When the aqueous cleavage of the Zn-O bond of Zn(OH)(H2O)2-OIn(OH)2(H2O) (a cluster model of an oxide of In, Ga, Zn or Sn, such as IGZO or ITO) by acid hydrolysis with H3O⁺ (3 further explicit waters, etchant at 1 mol/L, hydrolysis) is calculated with r²SCAN-D4/SMD//B3LYP-D4 (remark: this method missed its lab check; the change with temperature is unreliable; the metal has fewer neighbors than in many solids, so may react far more easily than its film; the metal may hold too few waters; ωB97M-V's barriers on metals are below measured ones; forms with a further bridge, which can be much lower, were left out), the log10 of the Eyring rate per bond in s⁻¹ (80 °C, 1 mol/L of etchant) is 8.5 and the log10 of the Eyring rate per bond in s⁻¹ (160 °C, 1 mol/L of etchant) is 9.1.